First-principles data

According to r2SCAN meta-GGA, the (211) surface of D03 Fe₃Co has a surface energy γ of 2.8 J/m2.